Simulation summary

crystal  symmetry  method  result
monoclinic La$_{3}$Ni$_{7}$Si$_{4}$  C2/m  DFT-r2SCAN  mean atoms-in-molecules (AIM) basin volume for La 21.2 Å3; mean atoms-in-molecules (AIM) basin volume for Ni 14.3 Å3; mean atoms-in-molecules (AIM) basin volume for Si 16.4 Å3
tetragonal Al$_{2}$Ca$_{5}$Sn  I4/mcm  DFT-r2SCAN  mean atoms-in-molecules (AIM) basin volume for Ca 17.7 Å3; mean atoms-in-molecules (AIM) basin volume for Al 46.3 Å3; mean atoms-in-molecules (AIM) basin volume for Sn 68.8 Å3
Heusler Au$_{2}$InTh  -  DFT-r2SCAN  mean atoms-in-molecules (AIM) basin volume for Th 21.1 Å3; mean atoms-in-molecules (AIM) basin volume for Au 24.8 Å3; mean atoms-in-molecules (AIM) basin volume for In 20.5 Å3
rhombohedral Br$_{6}$Cs$_{3}$V  R$\bar{3}$c  r²SCAN+U+rVV10  mean atoms-in-molecules (AIM) basin volume for Cs 38.3 Å3; mean atoms-in-molecules (AIM) basin volume for V 10.4 Å3; mean atoms-in-molecules (AIM) basin volume for Br 39.3 Å3